r²SCAN predicts that tetragonal InY3Zn2 in P4/mmm, no. 123 has a log moment slope with log volume of -2.91 and a hydrostatic bulk modulus of 64.0 GPa.

r²SCAN gives RhCu3Al6 in P3m1 a theoretical band gap of 0.00 eV.

r2SCAN+rVV10 gives triclinic C9H10O4 in P-1, no. 2 a shear modulus of 7.3 GPa, a Young's modulus of 19.0 GPa, a Poisson ratio of 0.30, a density of 1.55 g/cm³, a hydrostatic bulk modulus of 14.4 GPa and a universal anisotropy index of 4.3.

r²SCAN predicts that Hf3Pd12Au in P4/mmm has a unscreened plasma energy of free electrons of 3.69 eV, a least unscreened plasma energy over polarisations of 2.55 eV, a lowest plasmon of 9.39 eV, a sunlight absorbed by an opaque piece of 45 %, a daylight through a 10 nm film of 10 % and a width of hyperbolic range of 0.00 eV.

r²SCAN predicts that tetragonal MoPd12Zn3 in P4/mmm, no. 123 has a formation energy of -0.27 eV per atom.

r²SCAN gives monoclinic Al3C3Ti2V4 in C2/c, no. 15 an interband ε2 (3 eV) of 15 and an interband ε2 (5 eV) of 14.

r2SCAN+rVV10 predicts that trigonal zirconium phosphite in P-3, no. 147 has an elastic constant (C15) of 3.6 GPa.

r²SCAN gives tetragonal F8Na2NpSr in I-4m2, no. 119 a site moments (Np) of 2.64 μB.